DFT results

GGA-PBEsol run on Fe2PtAgNi4 in P4/mmm (remark: without LO-TO splitting) finished: ω_max(Γ) = 260 cm^-1